Simulation summary

At the DD-PBE0 on HSE06 geometries level, interstitial C next to interstitial C in 4H-SiC (P63mc) (4H polytype, charge +1, spin 1/2, about Cs symmetry) shows a total carbon spin population of 0.78 electrons and a total silicon spin population of 0.22 electrons. At the r2SCAN on HSE06 geometries level, substitutional F (F(C)) in diamond (C) (charge -1, spin 1, about C3v symmetry) shows a total carbon spin population of 1.87 electrons and a total fluorine spin population of 0.13 electrons.